r²SCAN predicts that CsTi$_{3}$Te$_{3}$ (P6$_{3}$/m) (remark: the magnetic order is undecided) has a net moment of 0.71 μB/atom. r2SCAN+rVV10 predicts that Pt$_{2}$Se (P2$_{1}$/m) has a density of 14.17 g/cm³, an energy above competing phases of 90 meV/atom and a states at Fermi level of 0.82 per eV per atom.